Q: What does optB88-vdW//r2SCAN+rVV10 give for the reaction Hf(MeCp)2Me(OMe) → Hf(MeCp)2(OMe)* + Me* (Hf(MeCp)2Me(OMe) = methoxo(methyl)bis(methylcyclopentadienyl)hafnium) on (2×2)-O/Ru(0001) with 1/4 ML of O at hcp sites (1.01 nm² cell) (remark: not checked against measurements)?
A: The reaction energy with the products still adsorbed and the surface annealed, referenced to the separated reactants is -2.57 eV.

Task: estimate the transition-state theory on ωB97M-V//r2SCAN+rVV10 result for HfCl4 adsorbed on a full inhibitor layer of butylamine (bound by BuNH2 + OH* → C4H10N* + H2O; 4.2 per nm²) on amorphous HfO2 film surface with an areal OH density of 6.7/nm² (1.19 nm² cell) (remark: not checked against measurements; it binds more strongly between the inhibitors; one patch of a glass that a learned potential made; rates may be too high at low temperature; with estimated vibrations).
Answer: activation energy for molecular desorption from the Arrhenius equation at 250 °C 0.97 eV, log10[k_des,mol (s⁻¹)] at 150 °C 6.6, log10[k_des,mol (s⁻¹)] at 250 °C 8.9 and log10[k_des,mol (s⁻¹)] at 350 °C 10.3

Q: What does rev-vdW-DF2//r2SCAN+rVV10 give for the reaction 2 PC6H6O3* → PC6H6O2* + PC6H5O3* + HO* at a full inhibitor layer of phenylphosphonic acid (bound by PhPO3H2 → PC6H6O3* + ½ H2; 4.5 per nm²) on pristine TiN(100) (1.78 nm² cell) (remark: r2SCAN+rVV10 missed its lab check on layers' densities and losses; a higher saddle may lie on the way; other bonds change too)?
A: The activation energy is 1.77 eV.

Q: What does transition-state theory on optB88-vdW//r2SCAN+rVV10 give for the reaction MoCl5 → MoCl4* + Cl* at a full inhibitor layer of butanethiol (bound by BuSH → C4H9S* + ½ H2; 5.6 per nm²), less one molecule per cell, on bare Cu(110) surface (1.08 nm² cell, gas at 10 Pa) (remark: not checked against measurements; from a constrained structure, not a true saddle; the adsorbed precursor is ionized, so this holds only at about one per cell; the inhibitors move aside, over an unknown barrier; the top may be a constrained point on the way into the layer; with estimated vibrations)?
A: The Arrhenius E_a of the reaction from the adsorbed state at 400 °C is 0.30 eV and the log10(k/s⁻¹) from the adsorbed state at 400 °C is 9.9.

Task: estimate the transition-state theory on HSE06-D3(BJ)//r2SCAN+rVV10 result for hydridodimethylaluminium adsorbed on amorphous SiO2 film surface with an areal OH density of 4.1/nm² (1.45 nm² cell, gas at 10 Pa) (remark: not checked against measurements; one patch of a glass that a learned potential made; the slab has a lower form).
Answer: log10 of the equilibrium fractional coverage by the intact molecule at 250 °C, ignoring reactions -1.4

Task: estimate the transition-state theory on optB88-vdW//r2SCAN+rVV10 result for the reaction HfCp(NMe2)3 → Hf(C5H5)(NMe2)2* + NMe2* (HfCp(NMe2)3 = (cyclopentadienyl)tris(dimethylamido)hafnium) at a full inhibitor layer of 1-octanethiol (bound by OctSH → C8H17S* + ½ H2; 6.1 per nm²), less one molecule per cell, on bare W(110) surface (1.48 nm² cell, gas at 10 Pa) (remark: not checked against measurements; from a constrained structure, not a true saddle; the inhibitors move aside, over an unknown barrier; with estimated vibrations).
Answer: log10(k/s⁻¹) from the adsorbed state at 250 °C -83.6

Task: estimate the transition-state theory on HSE06-D3(BJ)//r2SCAN+rVV10 result for the reaction O-H* + InCp → O-In* + CpH (InCp = (cyclopentadienyl)indium) at a full inhibitor layer of (dimethylamino)trimethylsilane (bound by SiMe3(NMe2) + H* → SiC3H9* + C2H7N; 2.7 per nm²) on amorphous Al2O3 film surface with an areal OH density of 7.2/nm² (1.11 nm² cell, gas at 10 Pa) (remark: not checked against measurements; one patch of a glass that a learned potential made; the slab has a lower form; with estimated vibrations).
Answer: Arrhenius E_a of the reaction from the adsorbed state at 250 °C 0.86 eV, log10(k/s⁻¹) from the adsorbed state at 250 °C 4.2, lg(k_rev/s⁻¹), T = 250 °C 3.0, log10 k in s⁻¹ for the product desorption step at 250 °C 12.7 and lg of the reactive collision probability at the surface at 250 °C -6.7